Calculated properties

In-Ga-Zn oxide (amorphous, 2:1:3 metal atomic ratio), Zn atom (neighbours O at 1.90, 1.98 and 2.15 Å; H at 1.62 Å; nearest metal Ga at 2.63 Å; 1.62 Å from the defect) at an O vacancy holding one H (charge -1; as H on metal; the missing O was bonded to 2 In, 1 Ga and 1 Zn; nearest metals In at 2.1 Å, Zn at 2.1 Å, Ga at 2.1 Å, In at 2.2 Å and Zn at 3.3 Å)
functional: r²SCAN ΔSCF
remark: not checked against measurements; a learned potential made the glass; metals trap two of the electrons, and in HSE06 such forms are almost never as stable as charge +1; includes a lasting rearrangement of the glass; without the cell's charged background, about 0.2 eV higher per unit of positive charge
Zn 2p XPS binding energy shift vs. the mean over Zn atoms in the defect-free film: 0.60 eV

reaction 2 Al(CH3)3(g) + MoO2I2(g) → Mo(s) + 2 AlI(g) + 2 CO(g) + H2(g) + 4 CH4(g)
functional: RPBE//rev-vdW-DF2
remark: this method missed its lab check, putting depositions too far uphill
ΔE_elec of reaction: 2.86 eV
Gibbs reaction energy at 200 °C, all gases at 1 bar each: -0.75 eV
Gibbs reaction energy at 300 °C, all gases at 1 bar each: -1.43 eV
Gibbs reaction energy at 400 °C, all gases at 1 bar each: -2.11 eV

indium monophosphide [F-43m], isotropic in-plane tensile strain, (110) orientation, out-of-plane lattice spacing optimized
functional: r²SCAN
out-of-plane strain at 12% biaxial strain: -4.8 %
out-of-plane strain at 14% biaxial strain: -5.1 %
out-of-plane strain at 16% biaxial strain: -5.2 %
out-of-plane strain at 18% biaxial strain: -5.4 %
out-of-plane strain at 20% biaxial strain: -5.4 %

Si(001) with an overlayer of SiO2 (model 2), Si atom (bonded to 1 O at 1.69 Å and 3 Si at 2.35 to 2.45 Å; 1.7 Å from the defect's centre; 2.6 Å into the Si from the interface) at a regular Si-Si bond with added S (charge 0; 1.6 Å into the Si from the interface) in a stack
functional: PBEsol ΔSCF on HSE06 geometries
remark: atoms' shifts narrowly missed their lab check; one small model of the interface; the passivant doesn't stay bonded at the defect; the named bond stays whole, and another breaks; the frozen core made Si's shifts 12% too large in test molecules
ΔEB(Si 2p) referenced to the mean EB inside the Si without the defect: 0.90 eV
ΔE_init(Si 2p) relative to the mean binding energy inside the defect-free Si: 0.67 eV
final-state shift ΔEFS(Si 2p) from the mean line inside defect-free Si: 0.23 eV

α-cristobalite SiO2(101) with 4.9 single silanols per nm², band of the Si-O stretch of O bonded to Hf and Si (mixed with the Hf-O stretch of O bonded to Hf and Si; motion of the slab's own bonds; one mode per cell) at the reacting site before the step O-Hf(C5H5)(NMe2)2* → O-HfH(C5H5)(NMe2)* + MeN=CH2 (earlier: HfCp(NMe2)3 binds at O-H and loses NMe2 as HNMe2), 1.6 nm² cell
functional: GGA-PBEsol
remark: not checked against measurements
IIR per cell (E ⊥ surface): 140 km/mol

CO_ad → Cad + O_ad on Al/Rh-terminated RhAl(110)
functional: harmonic transition-state theory on optB88-vdW//rev-vdW-DF2
remark: the same calculation in rev-vdW-DF2 missed its lab check on barriers
log₁₀ of the forward rate constant kf (s⁻¹) at 200 °C: -15.8
log₁₀ of the forward rate constant kf (s⁻¹) at 300 °C: -10.9
log₁₀ of the forward rate constant kf (s⁻¹) at 400 °C: -7.5
log₁₀(k_−1/s⁻¹), reverse step, per site with θ = 1 for each reacting adsorbate, T = 300 °C: 0.9
log10 of the reactive uptake coefficient per gas-surface collision at T = 300 °C: -11.2

interstitial fluorine in amorphous indium gallium zinc oxide (In:Ga:Zn = 1:4:1), fluoride site at q = -1, F–Ga bond lengths 1.96 and 2.11 Å, Fermi level at the CBM, referenced to ½F2
functional: HISS
remark: a learned potential made the glass; not checked against measurements; one site in one model
defect formation energy E^f[X^q] for q = -1: -3.70 eV

Zr2Zn [I4/mmm], r2SCAN structure
functional: HSE
remark: the lattice has imaginary phonons at 295 K in one or more functionals
vF (Fermi-surface average): 4.98 ×10⁵ m/s

gas-phase dissociative electron attachment e⁻ + SiMe3(NEt2) → SiMe2(NEt2)⁻ + CH3
functional: ωB97M-V//ωB97X-D3(BJ)
remark: not checked against measurements
thermodynamic threshold energy at 0 K: 3.01 eV

N dopant at the O site of amorphous In-Zn-O with cation ratio In:Zn = 1:2, on a fourfold-coordinated O site with Zn (1.92, 1.99, 2.08 Å) and In (2.10 Å) neighbors in the pristine host
functional: HSE
remark: a learned potential made the glass; not checked against measurements, and a related check on crystals missed; the RPA puts such levels lower in energy; one site in one model
transition level (+1/-1) below Ec: 0.39 eV

atomic Br adsorbed on bare α-Al2O3(0001), coverage 0.73 per nm²
functional: r²SCAN+rVV10
E_def(surface): 1.05 eV
adsorbate-surface interaction energy E_int at the adsorbed geometry: -2.46 eV
adsorption energy contribution from nonlocal vdW correlation: -0.12 eV
ΔZPE_ads: 0.02 eV
highest adsorbate harmonic frequency: 151 cm-1

Mo–Rh pair (neutral atoms, isolated), lowest-energy state found, zero impact parameter, as a function of c.m. collision energy
functional: scalar-relativistic CCSD(T)
remark: not checked against measurements
distance of closest approach r0 at E = 10 eV: 1.509 Å
distance of closest approach r0 at E = 30 eV: 1.342 Å
distance of closest approach r0 at E = 100 eV: 1.120 Å
distance of closest approach r0 at E = 1000 eV: 0.684 Å
distance of closest approach r0 at E = 3000 eV: 0.4845 Å

monoclinic HfO2 [P21/c], interstitial Ni, charge +2, no free-carrier scattering, 1e20 defects/cm³, averaged over directions
functional: r²SCAN + T-matrix and Boltzmann transport
remark: this method missed its lab check on dopants that give free carriers; the defect's scattering is probably a little low; the host's anharmonic force constants fit less well than usual
suppression of the phonon thermal conductivity at 300 K: 14 %
1/κ_defective − 1/κ_pristine at 300 K: 12 m K/kW

skutterudite LaRu4P12, r²SCAN geometry
functional: r²SCAN with spin–orbit coupling
ρ₀λ figure of merit in the constant-mean-free-path approximation: 50.7 ×10⁻¹⁶ Ω m²

non-defect Hf-O bond near the interface of a-InGa3Zn2O8 covered by a-HfO2, 3.0 Å into the amorphous HfO2 from interface 1, total charge 0, reaction: among the atoms of Hf-O + HF, a step that breaks O-Hf, O-H, O-Hf, O-Hf, Hf-O, Hf-O and Hf-F and forms Zn-O, O-Hf, O-Hf, O-Hf, O-Hf, O-Hf, O-H, Hf-F, Hf-O, Hf-F and Hf-O
functional: r²SCAN
remark: one path at one site in one model; a more direct path may be much lower; may include a change elsewhere in the stack; more than one step, with one saddle converged; not checked against measurements
ETS − E(site⁰) − E(HF, gas): 0.23 eV

Mo substituting for Ta in amorphous Ta75Si25, site-averaged
functional: PBEsol on r²SCAN geometries
remark: not checked against measurements; a learned potential made the glass; sites were chosen for an easy hop of the host's atom
Eb(solute–V_Ta), neighbouring pair, positive for attraction: -0.07 eV
Em into a neighbouring V_Ta: 0.72 eV
ΔEa vs Ta self-diffusion, vacancy hop (barrier difference − binding): 0.39 eV

hydrogenated amorphous carbon (a-C:H) with 36% H (modelled as C96H54), reaction C=C + HF → C(F)-CH of one molecule with one C=C bond, at one 1.35 Å bond picked for a low transition state, with the attacked C bonded to 3 C, and the double bond's other C to 3 C at angles of 109° and 115° to the bond, at the transition state
functional: r²SCAN+rVV10
remark: the glass is a bond-switching model
Bader charge on C at the site of attack: 0.01 e
Bader charge of the double bond's other C: -0.04 e
QTAIM charge of the molecule's F atom: -0.79 e
QTAIM charge of the transferred H atom: 0.18 e

Ba2Nb5O9 [P4/mmm], r²SCAN geometry
functional: HSE
ρ₀λ product along a (constant mean free path approximation): 22.6 ×10⁻¹⁶ Ω m²
ρλ along the c axis at constant λ: 292 ×10⁻¹⁶ Ω m²
ρλ product (constant mean free path, from the direction-averaged conductivity): 32.6 ×10⁻¹⁶ Ω m²

glassy Hf2Si2O5N2, reaction Hf-N + H2O → Hf-OH + H-N of one molecule with one Hf-N bond, at one 2.17 Å bond picked as typical, with the attacked Hf bonded to 3 N and 5 O, and the leaving N to 1 Si and 3 Hf at angles of 90°, 109° and 125° to the bond, with the molecule beside it, before it reacts
functional: r²SCAN+rVV10
remark: a learned potential made the glass; other bonds change too
Hf–N distance (attacked atom to leaving atom): 2.21 Å
r(Hf_attacked–O_molecule): 2.42 Å
separation between the incoming molecule's O and the transferred H: 1.06 Å
distance between the leaving-group nitrogen and the transferring hydrogen: 2.87 Å

a-InGaZnO4 cooled at a rate of 270 × 10¹² K/s, Zn atom (bonded to 4 O; 2.38 Å from the defect) at interstitial H (charge +1; as a hydroxyl; nearest metals Ga at 2.4 Å, Zn at 2.4 Å, Zn at 2.6 Å, Zn at 2.9 Å and Zn at 3.2 Å)
functional: LAK on r²SCAN geometries
remark: such values missed their lab check; a learned potential made the glass
⁶⁷Zn NQCC (C_Q): -20.6 MHz

an O dangling bond (backed by one Si) near the interface of SiO2 on Si0.75Ge0.25(001) strained to Si, 5.4 Å into the amorphous SiO2 from interface 1
functional: r²SCAN
remark: one site in one model; shallow levels aren't counted
q (E_VBM ≤ EF ≤ E_CBM, Si0.75Ge0.25): -1 e

the gas-phase dissociative ionization e⁻ + BH3(PH3) → BH3⁺ + PH3 + 2 e⁻
functional: ωB97M-V//ωB97X-D3(BJ)
remark: not checked against measurements
thermodynamic threshold energy at 0 K: 12.77 eV

wolfram [Im-3m], substrate-free layer, 1.11 nm thick, parallel to the (100) plane, 7 monolayers, 300 K, transport along [001]
functional: RPBE on rescaled r²SCAN geometries
remark: not checked against measurements; the relaxation wasn't fully converged; functionals differ widely on its moments
Sharvin conductance per unit width with EF shifted by -0.2 eV: 10.8 G₀/nm
Sharvin conductance per unit width with EF shifted by -0.1 eV: 11.9 G₀/nm
Sharvin conductance per unit width with EF shifted by +0.1 eV: 14.3 G₀/nm
Sharvin conductance per unit width with EF shifted by +0.2 eV: 14.2 G₀/nm

H-terminated Si(111) (one H per surface Si atom), ordered monolayer of the alkene C14H25F3 (Si-H* + R-CH=CH2 → Si-CH2CH2R*, R = 12,12,12-trifluorododecyl), packing density 3.91 molecules/nm², 2 per supercell
functional: rev-vdW-DF2
N_gauche in the tails: 0 per cell
⟨N_bonds⟩ (molecule–surface): 1 per molecule
avg. bond length, adsorbate C to substrate Si: 1.92 Å